Simulation summary

Task: estimate the HSE result for BaLaO6Ti2 (P4/mmm).
Answer: theoretical energy gap 0.00 eV